* MoNb (No. 166): PBEsol+SOC (remark: doubtful: it includes the strain energy of another functional's geometry) formation energy from the elements 0.27 eV per atom
* Mg2Co2Si3 (C2/m): RPA@r2SCAN formation energy from the elements -0.27 eV per atom
* CoSr₂O₃Cl (No. 129), spins ferromagnetic: r2SCAN+rVV10 (remark: doubtful: the run may have ended in a false, metastable or unconverged electronic or spin state) formation energy from the elements -2.46 eV per atom
* Co₂Ru₂NbTa (No. 44): r²SCAN formation energy from the elements -0.05 eV per atom
* magnesium hexafluorogermanate (MgGeF₆) (No. 163): LDA (remark: doubtful: it includes the strain energy of another functional's geometry) formation energy from the elements -3.22 eV per atom
* GaPdRhMn (No. 216): PET-OMat-S (machine-learned potential) formation energy from the elements -0.49 eV per atom
* L21 AlNi₂V: r²SCAN formation energy from the elements -0.41 eV per atom
* C₆H₁₂N₄O₈Ge (No. 2): PBEsol+D3(BJ) (remark: doubtful: it includes the strain energy of another functional's geometry) formation energy from the elements -0.40 eV per atom
* K2PbMo2O8 (R-3m): r²SCAN formation energy from the elements -2.17 eV per atom
* InSbS (No. 12): MACE-MPA-0+D3(BJ) (machine-learned potential) formation energy from the elements -0.35 eV per atom
* Hf₂TaS₃Se₃ (No. 8): PET-MAD-S 1.6 (machine-learned potential) (remark: doubtful: it includes the strain energy of another functional's geometry) formation energy from the elements -1.45 eV per atom
* Cd₅V₄O₁₂ (No. 15): LDA (remark: doubtful: it includes the strain energy of another functional's geometry) formation energy from the elements -1.94 eV per atom
* Ga₃P₂As (No. 71): SevenNet-l3i5 (machine-learned potential) formation energy from the elements -0.05 eV per atom
* Fr₃HCl₂ (No. 164): PET-MAD-S 1.6+D3(BJ) (machine-learned potential) formation energy from the elements -1.49 eV per atom
* IrCoRuNb (No. 216): r²SCAN formation energy from the elements 0.02 eV per atom
* ZrSeTe (No. 12): HSE (remark: doubtful: it includes the strain energy of another functional's geometry) formation energy from the elements -1.29 eV per atom